Task: estimate the PET-MAD-S 1.6 (machine-learned potential) result for a neutral Ba vacancy (8-fold site) in Ba5Ge2Bi (I4/mcm) (32-atom cell, from the pure elements).
Answer: formation energy E_f 1.5 eV

Task: estimate the LDA result for neutral H in an interstitial position in Ag2TeS (Cmc21, #36) (32-atom cell, from the pure elements) (remark: doubtful: it includes the strain energy of another functional's geometry).
Answer: formation energy E_f 0.0 eV

Q: What does r2SCAN give for a neutral missing Sn atom in BaAlSnH (P3m1, #156) (36-atom cell, from the pure elements) (remark: doubtful)?
A: The formation energy E_f is 2.9 eV.

Q: What does TM give for a neutral Zn-on-Mg antisite in MgZn5S5Te (P3m1, #156) (48-atom cell, from the pure elements) (remark: doubtful: it includes the strain energy of another functional's geometry)?
A: The formation energy E_f is 1.4 eV.

Q: What does r²SCAN+SOC give for a neutral Ta-on-Hf antisite (site 2 of 2) in Hf3Ta4C7 (C2/m, #12) (42-atom cell, from the pure elements) (remark: doubtful: it includes the strain energy of another functional's geometry)?
A: The formation energy E_f is 0.5 eV.

Task: estimate the r2SCAN result for a neutral missing La atom in La2PdAgGe2 (P-6m2, #187) (24-atom cell, from the pure elements).
Answer: formation energy E_f 5.0 eV

Task: estimate the PET-OMat-S (machine-learned potential) result for neutral H in an interstitial position in Pd3As (P1, #1) (32-atom cell, Pd-rich).
Answer: formation energy E_f 0.1 eV

Q: What does rev-vdW-DF2 give for a neutral Cu-on-As antisite (next to 3 Cu) in Sr2NiCuAs2 (P-6m2, #187) (24-atom cell, from the pure elements) (remark: doubtful: it includes the strain energy of another functional's geometry)?
A: The formation energy E_f is 2.6 eV.

Task: estimate the optPBE-vdW result for a neutral Sn-on-Se antisite (next to 1 In and 5 Sn) in InSn3Se4 (P4/mmm, #123) (32-atom cell, from the pure elements) (remark: doubtful: it includes the strain energy of another functional's geometry).
Answer: formation energy E_f 1.8 eV

Task: estimate the MACE-MPA-0 (machine-learned potential) result for a neutral C-on-Al antisite (site 1 of 2) in Hf4Nb2Al3C3 (C2/c, #15) (24-atom cell, from the pure elements).
Answer: formation energy E_f 3.1 eV

Task: estimate the PBEsol result for a neutral Hf-on-Bi antisite in Hf3Zr3ZnBi2 (P31m, #157) (27-atom cell, from the pure elements).
Answer: formation energy E_f 2.5 eV

Task: estimate the PBEsol result for a neutral missing Co atom (10-fold site) in ThCo9Si2 (I41/amd, #141) (24-atom cell, from the pure elements).
Answer: formation energy E_f 1.7 eV

Task: estimate the HSE06 result for a neutral missing Au atom in AuNbS3 (Cmcm, #63) (30-atom cell, from the pure elements) (remark: doubtful: it includes the strain energy of another functional's geometry).
Answer: formation energy E_f 0.7 eV

Task: estimate the r²SCAN+rVV10 result for a neutral missing Ga atom (site 1 of 3) in a sheet of InGa3Se4 (32-atom cell, from the pure elements) (remark: doubtful: it includes the strain energy of another functional's geometry).
Answer: formation energy E_f 2.1 eV

Q: What does PET-OMAD-S (machine-learned potential) give for a neutral missing Ir atom (site 1 of 3) in Hf4Ir3Cu (Pmm2, #25) (32-atom cell, from the pure elements)?
A: The formation energy E_f is 2.6 eV.

Task: estimate the BLYP result for a neutral Ge interstitial in NaGeBiTe3 (P3m1) (24-atom cell, from the pure elements) (remark: doubtful: it includes the strain energy of another functional's geometry).
Answer: formation energy E_f 2.9 eV

Q: What does HSE06 give for a neutral Si vacancy in PtSiSb (Pbca) (24-atom cell, from the pure elements) (remark: doubtful: it includes the strain energy of another functional's geometry)?
A: The formation energy E_f is 2.4 eV.

Q: What does r2SCAN give for a neutral missing Ba atom in Ba2IrAgN (P4/mmm, #123) (30-atom cell, from the pure elements)?
A: The formation energy E_f is 2.5 eV.

Task: estimate the SevenNet-l3i5 (machine-learned potential) result for a neutral missing Cr atom in CrAsSe (P213, #198) (24-atom cell, from the pure elements).
Answer: formation energy E_f 2.1 eV

Q: What does rVV10 give for a neutral Te vacancy (site 3 of 3) in Hf5Se7Te3 (P3m1) (45-atom cell, from the pure elements)?
A: The formation energy E_f is 2.6 eV.

Q: What does r2SCAN give for a neutral missing Rb atom (12-fold site) in Rb3NiO2 (P41212, #92) (24-atom cell, from the pure elements)?
A: The formation energy E_f is 0.5 eV.

Q: What does PBEsol give for a neutral W-on-Pd antisite (site 1 of 5) in WPd12Sn3 (P4/mmm, #123) (32-atom cell, from the pure elements)?
A: The formation energy E_f is 0.7 eV.

Task: estimate the r²SCAN+rVV10 result for a neutral Ti-on-Si antisite in TiSiO4 (P-421m, #113) (48-atom cell, from the pure elements).
Answer: formation energy E_f -1.4 eV

Q: What does r²SCAN+D4 give for a neutral Cd-on-Te antisite (site 6 of 6) in CdHgTe2 (P3m1, #156) (36-atom cell, from the pure elements)?
A: The formation energy E_f is 2.2 eV.

Q: What does PET-OMat-S (machine-learned potential) give for a neutral missing Ni atom (6-fold site) in CuCo3Ni2S8 (R3m, #160) (28-atom cell, from the pure elements)?
A: The formation energy E_f is 2.7 eV.

Q: What does r²SCAN+D3(BJ) give for a neutral missing Mo atom (next to 1 S, 2 Se and 3 Te) in a sheet of Mo2SSeTe2 (36-atom cell, from the pure elements)?
A: The formation energy E_f is 4.8 eV.

Task: estimate the PET-MAD-S 1.6 (machine-learned potential) result for a neutral Zn interstitial in Y2ScZn (P4mm, #99) (32-atom cell, from the pure elements).
Answer: formation energy E_f 0.4 eV

Q: What does LDA give for a neutral missing Ag atom (site 2 of 9) in Ag9Cu3Sn4 (Pm, #6) (32-atom cell, from the pure elements) (remark: doubtful: it includes the strain energy of another functional's geometry)?
A: The formation energy E_f is 0.7 eV.

Q: What does r2SCAN give for a neutral Ni vacancy (site 2 of 3) in VNi7 (P-6m2) (24-atom cell, Ni-rich)?
A: The formation energy E_f is 1.5 eV.

Task: estimate the optB88-vdW result for a neutral missing Ba atom in BaPd4SnP2 (P4/mmm, #123) (32-atom cell, from the pure elements) (remark: doubtful: it includes the strain energy of another functional's geometry).
Answer: formation energy E_f 3.4 eV

Q: What does optB86b-vdW give for a neutral Si-on-vanadium antisite in V2CSi (P63/mmc, #194) (32-atom cell, from the pure elements) (remark: doubtful: it includes the strain energy of another functional's geometry)?
A: The formation energy E_f is 3.5 eV.

Q: What does r2SCAN give for a neutral missing Fe atom (site 3 of 6) in Fe14CoSi (Cmmm, #65) (32-atom cell, from the pure elements)?
A: The formation energy E_f is 2.3 eV.